1. monoclinic ordered SrPdMnSi0.5Ge1.5 (space group C2): DFT-PBEsol energy relative to the composition-weighted average of SrPdMnGe2 and SrPdMnSi2 in their I-4m2 forms -0.289 meV per atom, ν (Hill average) 0.268, longitudinal sound velocity vl (polycrystalline) 4.614 km s⁻¹, vt (polycrystal) 2.598 km s⁻¹, Debye temperature from elastic constants 324.2 K